[r²SCAN+D4] FrNa2P (Pmmn), neutral francium vacancy, 32-atom cell: theoretical largest energy gap near the Fermi level = 0.494 eV, theoretical E_LUMO − E_HOMO = 0.000 eV
[DSH] CdZnI4 (P-4m2): theoretical largest energy gap near the Fermi level = 4.244 eV, theoretical E_LUMO − E_HOMO = 4.244 eV
[HSE06] Sc4RhPd3(110) surface (P4/mmm), 4.5 Å film: theoretical band gap = 0.0 eV
[r²SCAN] MgPd5Al4 (P4/mmm), (110) surface, 6.4 Å film: electronic DOS in a window of about ±0.2 eV centered on the Fermi energy = 0.355 states/eV per atom
[PBEsol] orthorhombic LaTaO4, gold substitutional on tantalum, 1 in 4: theoretical E_LUMO − E_HOMO = 1.355 eV
[HSE06] Mg2Cd3Te5 (Imm2), (100) surface, 4.6 Å film: ionization potential = 6.1 eV
[PET-MAD-S 1.6 (machine-learned potential)] Na2Pb2S3 (P-1), Sb substituting for Pb, 1 in 10: energy of substitution = 1.3 eV
[PBEsol] MgPt5Pd2 (C2/m), In substituting for Pd, 1 in 8: electronic DOS in a window of about ±0.4 eV centered on the Fermi energy = 0.864 states/eV per atom
[PET-MAD-S 1.6 (machine-learned potential)] CdSn4Se5(100) surface (I4/m), 14.0 Å film: surface energy = 0.3 J m-2
[HSE06] HfZrAs2S2 (C2), neutral zirconium antisite on the hafnium site, 30-atom cell, from the pure elements (remark: doubtful: it includes the strain energy of another functional's geometry): E_f = -0.2 eV
[r²SCAN] WC-type TaN: electronic DOS in a window of about ±0.2 eV centered on the Fermi energy = 0.029 states/eV per atom
[HSE06] SrPt3Ga4 (P4/mmm), nickel substitutional on platinum (5-fold site), 16.7% Ni: electronic DOS in a window of about ±0.4 eV centered on the Fermi energy = 0.370 states/eV per atom
[LDA] SnSi3C2Ge2 (P3m1), neutral Ge vacancy (site 2 of 2), 32-atom cell: electronic DOS in a window of about ±0.4 eV centered on the Fermi energy = 0.171 states/eV per atom
[HSE12] AuZn2Ga(110) surface (P4/mmm), 9.8 Å film (remark: doubtful: it includes the strain energy of another functional's geometry): surface energy = 0.4 J m-2
[SevenNet-l3i5 (machine-learned potential)] Co3Ni5Cu2 (P3m1): elastic modulus C44 = 59.67 GPa, Poisson's ratio (Hill) = 0.350
[HSE06] Ga3P2As (P6_3mc), cadmium substitutional on gallium (next to 1 As and 3 P), 1 in 24: theoretical largest energy gap near the Fermi level = 1.611 eV, theoretical E_LUMO − E_HOMO = 0.000 eV
[SCAN] cubic Laves phase ZrFe2, neutral zirconium vacancy, 24-atom cell, Fe-rich (remark: doubtful: it includes the strain energy of another functional's geometry): E_f = 2.6 eV
[PBEsol] Au7InSn2Sb2 (Fmmm), gallium substitutional on gold (6-fold site), 1 in 14 (remark: doubtful): energy of substitution = 0.2 eV
[PET-OMat-S (machine-learned potential)] La2PdCu3Zn4 (P-4m2), cobalt substitutional on copper (5-fold site), 1 in 12: energy of substitution = 0.4 eV
[r²SCAN-L] rocksaline MgMoN2, tungsten substitutional on molybdenum, 1 in 8: energy of substitution = 0.0 eV
[r²SCAN] GdGa2 (P6/mmm), (11-20) surface, 4.2 Å film: theoretical band gap = 0.0 eV
[rev-vdW-DF2] Sr2Ni3(110) surface (Cmce), 6.7 Å film (remark: doubtful: it includes the strain energy of another functional's geometry): surface energy = 1.1 J m-2
[HSE06] Ta2Nb2As5P3 (Cm), neutral arsenic vacancy (next to 2 Nb, 3 P and 1 Ta), 36-atom cell: theoretical E_LUMO − E_HOMO = 0.000 eV
[rSCAN] Al8AsP3Sb4 (C2) (remark: doubtful): CBM effective mass = 0.35 m_0
[HSE06] Zr2PdNi3In2 (P-4m2), neutral zirconium antisite on the indium site, 32-atom cell: electronic DOS in a window of about ±0.4 eV centered on the Fermi energy = 0.487 states/eV per atom
[r²SCAN] Ti6CuTe2(10-10) surface (P-62m), 12.2 Å film: electronic DOS in a window of about ±0.2 eV centered on the Fermi energy = 1.350 states/eV per atom
[PBE0] In5GaP6 (P3m1), neutral In vacancy (site 3 of 5), 36-atom cell (remark: doubtful: the moment doesn't fit the electron count, so bands are partly filled on this k-mesh): theoretical E_LUMO − E_HOMO = 0.000 eV, total spin magnetic moment of the cell = 1.5 μ_B, maximum local spin moment = 0.361 μ_B
[EV93] Rb2AuCl (R-3m), selenium substitutional on chlorine, 1 in 7: total spin magnetic moment of the cell = 0.999 μ_B
[r²SCAN] CoSb2O3Br2 (P-1), two-dimensional crystal, 1 layer (remark: not the ground state): net spin moment = 0.4 μB per atom
[MGGAC] RbGeO6I(11-20) surface (P312), 10.1 Å film: electron affinity χ = 4.7 eV
[r²SCAN] InSe, sheet: theoretical band gap = 1.9 eV
[r²SCAN+SOC] WMo5N6 (R32), zirconium substitutional on molybdenum (site 1 of 3), 1 in 20: electronic DOS in a window of about ±0.4 eV centered on the Fermi energy = 0.532 states/eV per atom